With DFT-r2SCAN, we obtain for WNi2 (Immm) a formation energy of 0.0 eV per atom.
With DFT-HSE06, we obtain for BaLaAuGa (F-43m) a formation energy of -0.5 eV per atom.
With DFT-PBEsol, we obtain for HfTi2Fe (Immm) a formation energy of -0.2 eV per atom.
Calculations on K<sub>4</sub>H<sub>2</sub>SeSI<sub>2</sub> (Pm) with DFT-r2SCAN yield a formation energy of -1.2 eV per atom.